| compound | case | method | film thickness t between the outermost non-hydrogen atom centers [Å] | d<sub>min</sub> (non-H atoms only) [Å] |
|---|---|---|---|---|
| zincblende Si<sub>0.5</sub>Ge<sub>0.5</sub>(110) surface | 9.8 Å film with H-terminated surfaces | GGA-PBEsol | 7.801 | 2.390 |
| alpha-germanium(001) surface | 5.7 Å film with H-terminated surfaces | r²SCAN | 4.155 | 2.431 |
| silicon-I(111) surface | 6.3 Å film with H-terminated surfaces | GGA-PBE | 3.887 | 2.361 |